First-principles data

RuO2 (space group P42/mnm), F trapped at a vacancy of Ru, F next to 2 Ru and 2 O, host O displaced off the lattice sites by r²SCAN (remark: run without spin, though r2SCAN would give the crystal moments) => lowest of the three local vibrational mode energies of F (host atoms fixed) 25 meV, intermediate ħω of the three localized F modes in a rigid host lattice 47 meV, energy of the highest of the three local vibrational modes of F in a frozen host lattice 52 meV